* InCdGaF6 (space group P312): DFT (r2SCAN) electron effective mass m* 0.52 m_0
* CsRbLiAlH<sub>6</sub> (space group P3m1): DFT-PBEsol electron effective mass m* 0.44 m_0
* NaLi<sub>2</sub>As (space group R3m): DFT-PBEsol electron effective mass m* 0.10 m_0
* RbNaAsH (space group P3m1): AK13 electron effective mass m* 0.82 m_0
* CdHg<sub>6</sub>S<sub>7</sub> (space group R3m): hybrid DFT (HSE06) electron effective mass m* 0.06 m_0
* WMoO<sub>6</sub> (space group R3m): N12 electron effective mass m* 0.90 m_0
* Al3Ga2PAs4 (space group Imm2): DFT (r2SCAN) (remark: doubtful) electron effective mass m* 0.35 m_0
* Li<sub>4</sub>CdN<sub>2</sub> (space group R-3m): DFT (r2SCAN) electron effective mass m* 0.61 m_0
* Al<sub>6</sub>As<sub>5</sub>Sb (space group P-4m2): r2SCAN+D3(BJ)-ATM (remark: doubtful) electron effective mass m* 0.31 m_0
* Ni<sub>2</sub>CuAgC<sub>8</sub>N<sub>8</sub> (space group Amm2): r2SCAN+D3(BJ) (remark: doubtful) electron effective mass m* 1.70 m_0
* NiZrF<sub>6</sub> (space group R-3): DFT (LDA) (remark: doubtful) electron effective mass m* 1.61 m_0
* AlNbO4 (space group F-43m): SOGGA electron effective mass m* 2.26 m_0